Computed values

B1 I3 (P6_3/m, no. 176) (at 6 GPa) was studied in N12-SX, where its calculated bandgap equals 2.8 eV.

Within HSE06+D3, As1 S2 (C2/m, no. 12) is found to have a calculated bandgap of 1.5 eV.

Within DFT-LDA, As1 Cd2 Cs4 Mg2 Sb3 (Fmm2, no. 42) (at 2 GPa) is found to have a calculated bandgap of 0.2 eV.

Within GGA-PBEsol, C4 F2 In1 O2 (P-1, no. 2) is found to have a calculated bandgap of 1.3 eV.

Within HSE06 hybrid DFT, SnCd3SeTe3 (Amm2) (+4.5% shear strain between [100] and [010]) is found to have a calculated bandgap of 0.5 eV.

Br4 Cl2 Cs1 Li1 Te1 (C2, no. 5) (at 2 GPa) was studied in TASK, where its calculated bandgap equals 3.3 eV.

CaCd3Se2Te2 (P3m1) was studied in HSE06 hybrid DFT, where its calculated bandgap equals 1.5 eV.

Within sX-LDA, Al1 In2 N2 Sb1 (P3m1, no. 156) is found to have a calculated bandgap of 0.0 eV.

Al5 In2 P5 Sb2 (R3m, no. 160) was studied in HSE06 hybrid DFT, where its calculated bandgap equals 0.9 eV.

C1 S2 (Cmce, no. 64) (at 4 GPa) was studied in r²SCAN+D3(BJ), where its calculated bandgap equals 2.4 eV.

NbPd2 (Immm) (+2.4% biaxial strain in the (001) plane) was studied in DFT-LDA, where its calculated bandgap equals 0.0 eV.

Sb2SO6 (Ccce) (on the lattice of Sb2SeO6) was studied in HSE06 hybrid DFT, where its calculated bandgap equals 3.1 eV.

Within r2SCAN meta-GGA, BaSr2Ti3O9 (P4/mmm) is found to have a calculated bandgap of 2.2 eV.

Within HSE06 hybrid DFT, α-cristobalite GeO2 (P41212) is found to have a calculated bandgap of 5.3 eV. Experiment gives GeO2 (amorphous) an optical gap of 5.6 eV (absorption edge, fused glass).

Within HSE06 hybrid DFT, Cu2CdSnTe4 (copper cadmium tin telluride) (I-42m, no. 121) (+3% uniaxial strain along [110], other dimensions held) is found to have a calculated bandgap of 0.5 eV.

InAl5As3P3 (P3m1) was studied in PBEsol+D3(BJ), where its calculated bandgap equals 0.5 eV.